Simulation summary

At the r²SCAN level, one H atom captured by the V monovacancy in vanadium carbide (VC) in #225 (H next to 5 V, host C displaced off the lattice sites) (remark: run without spin, though r2SCAN would give the crystal moments) shows a shortest H-V distance of 2.01 Å, a distance of H from the nearest ideal C site (a vacated one) of 0.18 Å and a distance of H from the nearest vacated V site of 2.3 Å.
At the r²SCAN level, interstitial H (Hᵢ) diffusion in divanadium nitride (V₂N) in #162 (at the highest saddle for diffusion within the (001) plane, H next to 3 V) shows a shortest H-V distance of 1.64 Å, a distance of H from the nearest ideal V site of 1.46 Å and a length of H's hop of 1.58 Å.
According to r²SCAN, one H atom captured by the V monovacancy in vanadium aluminum carbide (V₂AlC) in #194 (H next to 3 V, one Al atom moved from its own site to a site of V) has a shortest H-V distance of 1.88 Å and a distance of H from the nearest ideal Al site (a vacated one) of 1.24 Å.